At the GGA-PBEsol level, a Mn-on-Ir substitution (next to 1 Co and 6 La) in AuCoIr2La6 (space group #146) (1 of 6 replaced) shows an energy of substitution of 2.74 eV.
According to r²SCAN+rVV10, the (010) surface of PdNiAu2Sn6 (space group P21/c) (6.4 Å film) has a WF of 4.40 eV.
According to HSE, a Co-on-Si substitution in gamma-pentaniobium trisilicide (1 of 12 replaced) has an electronic DOS in a window of about ±0.4 eV centered on the Fermi energy of 0.480 states/eV per atom.
According to HSE, the (11-20) surface of PbSnTe2 (space group R3m) (4.4 Å film) has a γ_surf of 0.21 J/m^2.